optB88-vdW//rev-vdW-DF2 gives the reaction Al(CH3)3Cl* + Rh(CO)2* → Al(CH3)2Cl* + Rh(CH3)(CO)2* on Al/Rh-terminated RhAl(110) (remark: this method puts whole depositions too far uphill; a pose with a barely broken bond is lower) a reaction energy E_rxn, non-interacting separate adsorbates of -0.33 eV.

HSE06-D3(BJ)//r²SCAN+rVV10 gives the etch step F2(g) → F (on a further Si and a further Si) + F (on a further Si), with the surface's Si-Si parted (the first reaction of F2 near the Si-Ge back bond of (*Ge)(*Si)(*SiH)SiH; Ge in place of one of the site's Si neighbours) on silicon (100)-(2×1) with a single hydrogen on each dimer atom (1.18 nm² supercell) (remark: not checked against measurements) a reaction energy referenced to the separated reactants of -5.40 eV.

ωB97M-V//r²SCAN+rVV10 gives the reaction [CH3S]* + Mo(CO)6 → [CH3S]Mo(CO)5* + CO at a full inhibitor layer of methanethiol (bound by MeSH + OH* → CH3S* + H2O; 4.5 per nm²), less one molecule per cell, on amorphous Al2O3 with 7.2 OH per nm² (1.11 nm² cell) (remark: not checked against measurements; one patch of a glass that a learned potential made; the slab has a lower form) an energy of the adsorbed products relative to the separated reactants of -0.45 eV and an overall reaction energy, separated reactants to separated products of -0.29 eV.

RPBE//r²SCAN+rVV10 gives the reaction Hf-O-H* + TiCl4 → Hf-O-TiCl3* + HCl (next cycle's ligand exchange; following O-H* + HfCl4 → O-HfCl3* + HCl and then O-HfCl3* + H2O → O-HfCl2(OH)* + HCl and then O-HfCl2(OH)* + H2O → O-HfCl(OH)2* + HCl and then O-HfCl(OH)2* + H2O → O-Hf(OH)3* + HCl; the grafted Hf is bonded to one O and one OH of the surface) on hydroxylated α-cristobalite SiO2(101) with 4.9 single silanols per nm² (1.63 nm² supercell) (remark: not checked against measurements; other bonds change too) a reaction energy ΔE, separated reactants → separated products of 0.35 eV, an energy of the adsorbed products relative to the separated reactants, before desorption of 0.62 eV and an E_des (product) of -0.27 eV.

rev-vdW-DF2//r²SCAN+rVV10 predicts that the reaction GeH3* + H* → GeH2* + H2(g) (elimination from an adsorbed fragment; the group's H leaves with the other site's H) at the two atoms of one dimer (Ge-GeH3 and Ge-H) on otherwise H-terminated Ge(001)-(2×1) (2.56 nm² supercell) (remark: not checked against measurements) has an overall reaction energy to separated products, best site found of 0.95 eV.

r²SCAN+rVV10//rev-vdW-DF2 predicts that AlClI3* dissociation to AlClI2* + I* on the (110) face of the γ phase of TiAl, Al-terminated (remark: this method puts whole depositions too far uphill; a bond is so stretched that an adsorbate may be little more than its pieces; the slab's lower magnetic state isn't used) has a reaction energy E_rxn, non-interacting separate adsorbates of -0.80 eV.

rev-vdW-DF2//r²SCAN+rVV10 gives the reaction N-H* + SiH3Cl → N-SiH3* + HCl on amorphous Si2N2O surface model with NH2, OH and NH groups at respective areal densities of 1.7, 3.4 and 3.4 nm⁻² (surface cell area 1.18 nm²) (remark: not checked against measurements; its edge-sharing tetrahedra may be unusually reactive; one patch of a glass that a learned potential made; the slab has a lower form) an overall reaction energy, separated reactants to separated products of 0.40 eV.

rev-vdW-DF2 on r²SCAN+rVV10 geometries predicts that the reaction Si-O + NH3 → Si-NH2 + H-O of one molecule with one Si-O bond in amorphous SiO2 with one OH group per six Si atoms (Si36O75H6 model) (one site chosen for a low-lying TS, d(Si–O) = 1.63 Å, ∠Si–O–Si = 138°, 4 O on the attacked Si, 2 Si on the leaving O) (remark: the same calculation in r2SCAN+rVV10 missed its lab check on reaction energies; the glass is a bond-switching model) has a ΔEr with respect to the isolated gas molecule and the empty glass host (exothermic if < 0) of 0.11 eV.

rev-vdW-DF2 predicts that *C2H5 → *C2H4 + *H over Ir(111) (remark: not checked against measurements) has a reaction energy E_rxn, non-interacting separate adsorbates of -0.31 eV.

HSE06-D3(BJ)//r²SCAN+rVV10 gives the reaction Sn (second layer) + Si (top layer) → Sn (top layer) + Si (second layer) (direct exchange between the top two layers; the two bonded atoms swap places directly, with no adatom or vacancy to help) on clean Si(001)-(2×1) surface, εxx = εyy = −3.0% (2.22 nm² supercell) (remark: not checked against measurements) a reaction energy (negative = exothermic) of -0.84 eV.

rev-vdW-DF2 gives the reaction H2O* + Cl* → HCl* + OH* on the Rh(111) surface (remark: not checked against measurements) a reaction energy E_rxn, non-interacting separate adsorbates of 1.49 eV.

rev-vdW-DF2//r²SCAN+rVV10 predicts that the reaction [C5H7O2]* + Ru(dmbd)(CO)3 → [C5H7O2]Ru(dmbd)(CO)2* + CO (Ru(dmbd)(CO)3 = tricarbonyl(2,3-dimethylbutadiene)ruthenium) at a full inhibitor layer of acetylacetone (enol) (bound by Hacac + NH2* → C5H7O2* + NH3; 3.4 per nm²), less one molecule per cell, on amorphous Si3N4 with surface densities of 4.3 NH2 and 4.3 NH per nm² (surface cell area 1.16 nm²) (remark: not checked against measurements; its edge-sharing tetrahedra may be unusually reactive; one patch of a glass that a learned potential made; the slab has a lower form) has an energy of the adsorbed products relative to the separated reactants of 0.67 eV and an overall reaction energy, separated reactants to separated products of 0.82 eV.

RPBE//rev-vdW-DF2 gives the step acac → CH3C(O)CHC(CH2)O + H with all species adsorbed on copper (111) (acac: acetylacetonate) (remark: not checked against measurements) a reaction energy E_rxn, non-interacting separate adsorbates of 0.93 eV.

RPBE//rev-vdW-DF2 predicts that the reaction CHCHC* → C2H2* + C* on Ni/Si-terminated NiSi(010) (axes b < a < c) (remark: not checked against measurements) has a reaction energy E_rxn, non-interacting separate adsorbates of 0.46 eV.

RPBE//rev-vdW-DF2 gives the reaction Ru(C2H5)Cp(CO)2* + O* → Ru(C2H5)Cp(CO)* + CO2* on Ru(0001) (remark: this method puts whole depositions too far uphill) a reaction energy E_rxn, non-interacting separate adsorbates of 0.78 eV.

ωB97M-V//r²SCAN+rVV10 gives the reaction O-H* + MoCp2H2 → O-MoH2(C5H5)* + CpH (MoCp2H2 = bis(cyclopentadienyl)dihydridomolybdenum) on monoclinic ZrO2(-111), hydroxylated (4.5 bridging OH per nm²) (surface cell area 1.33 nm²) (remark: not checked against measurements) an energy of the adsorbed products relative to the separated reactants of 0.25 eV, an overall reaction energy, separated reactants to separated products of 0.34 eV and a byproduct desorption energy, E_des of 0.09 eV.

optB88-vdW//rev-vdW-DF2 predicts that the H dissociation step SiHOC(CH3)(CHC(CH3)(O))(ad) → SiOC(CH3)(CHC(CH3)(O))(ad) + H(ad) on the Si-terminated PtSi(011) slab (bulk cell with b < a < c) (remark: not checked against measurements) has a reaction energy E_rxn, non-interacting separate adsorbates of -0.08 eV.

r²SCAN+rVV10//rev-vdW-DF2 gives *CH3O → *HCHO + *H over Co(0001) (remark: not checked against measurements) a reaction energy E_rxn, non-interacting separate adsorbates of 0.46 eV.

HSE06-D3(BJ)//r²SCAN+rVV10 gives the reaction In (adatom) + Si (top layer) → In (top layer) + Si (adatom) (an adatom's exchange into the top layer) on clean Si(001)-(2×1) surface, εxx = εyy = −3.0% (2.22 nm² supercell) (remark: not checked against measurements; its electronic state is in doubt) a ΔE to the best-site product found of 1.15 eV.

RPBE//rev-vdW-DF2 gives the reaction Al(CH3)2Cl* + RuCl4* → Al(CH3)2Cl2* + RuCl3* on Al-terminated RuAl(100) (remark: this method puts whole depositions too far uphill; a bond is so stretched that an adsorbate may be little more than its pieces) a reaction energy E_rxn, non-interacting separate adsorbates of -0.08 eV.

RPBE//r²SCAN+rVV10 gives the etch step SF4(g) → F (on 1 Hf) + SF3 (on 2 Hf and 1 O) (SF4 breaking its S-F bond) on bare m-HfO2(-111) surface (1.31 nm² supercell) (remark: not checked against measurements) a reaction energy referenced to the separated reactants of -1.43 eV.

RPBE//rev-vdW-DF2 gives the reaction Al(CH3)3Cl* + MoCl3* → Al(CH3)2Cl* + Mo(CH3)Cl3* on Mo(111) (remark: this method puts whole depositions too far uphill) a reaction energy E_rxn, non-interacting separate adsorbates of -0.40 eV.

r²SCAN+rVV10 predicts that the reaction CoCp(CO)2 → Co(C5H5)(CO)* + CO* (CoCp(CO)2 = dicarbonyl(cyclopentadienyl)cobalt) on bare W(110) (1.13 nm² cell) (remark: not checked against measurements) has a ΔE, separated reactants → adsorbed products, annealed surface of -5.42 eV.

RPBE//rev-vdW-DF2 predicts that *AlH(CH3)2Cl + *CoCl → *Al(CH3)2Cl + *CoHCl on the mixed Al/Co-terminated CoAl(110) surface (remark: this method puts whole depositions too far uphill; the program warned about an electronic state) has a reaction energy E_rxn, non-interacting separate adsorbates of -0.01 eV.

optB88-vdW//rev-vdW-DF2 gives the decomposition of surface-bound SiHOCH3 to surface-bound CH3O and SiH on silicon-terminated NbSi2(10-12) (remark: not checked against measurements; the surface itself rearranges) a reaction energy E_rxn, non-interacting separate adsorbates of -0.40 eV.

RPBE//rev-vdW-DF2 predicts that SiI3N(C(CH3)(NCH3))(CH3)* → SiI2N(C(CH3)(NCH3))(CH3)* + I* on the Si-terminated CoSi2(111) surface (remark: not checked against measurements; a lower, chelated state may have been missed) has a reaction energy E_rxn, non-interacting separate adsorbates of -1.42 eV.

rev-vdW-DF2 predicts that H loss from adsorbed H2O to give OH* and H* on β-Mo2N(001) with Mo/N termination (remark: not checked against measurements) has a reaction energy E_rxn, non-interacting separate adsorbates of -0.67 eV.

r²SCAN+rVV10//rev-vdW-DF2 predicts that H atom transfer from adsorbed CH3N(CH3)CH2CHN(CH2)CH3 to the Si-terminated NiSi2(111) surface, leaving CH3N(CH3)CH2CN(CH2)CH3* (remark: not checked against measurements) has a reaction energy E_rxn, non-interacting separate adsorbates of -0.42 eV.

rev-vdW-DF2//r²SCAN+rVV10 gives the reaction H(g) + H* → H2(g) (abstraction by a radical) at a surface Al atom on H-covered AlN(0001) surface (3/4 ML H, 1.00 nm² supercell) (remark: not checked against measurements) a reaction energy ΔE, separated reactants → separated products of -1.08 eV, an energy of the adsorbed products relative to the separated reactants, before desorption of -1.42 eV and an E_des (product) of 0.34 eV.

optB88-vdW//rev-vdW-DF2 gives F atom transfer from adsorbed CC(O)CC(CF3)O to the Al-terminated θ-CuAl2(001) surface, leaving CC(O)CC(CF2)O* (remark: not checked against measurements; the surface itself rearranges) a reaction energy E_rxn, non-interacting separate adsorbates of -1.69 eV.

rev-vdW-DF2//r²SCAN+rVV10 predicts that the reaction [C6H5N]H* + HfCl4 → [C6H5N]HfCl3* + HCl at a full inhibitor layer of aniline (bound by aniline → C6H6N* + ½ H2; 4.5 per nm²), less one molecule per cell, on clean TiN(100) (surface cell area 1.78 nm²) (remark: not checked against measurements) has an overall reaction energy, separated reactants to separated products of 1.18 eV.

RPBE//rev-vdW-DF2 predicts that the elementary step SiH3Cl* → SiH2Cl* + H* over the silicon-terminated (021) facet of C49-phase TiSi2 (axis convention a < c < b) (remark: not checked against measurements) has a reaction energy E_rxn, non-interacting separate adsorbates of -0.86 eV.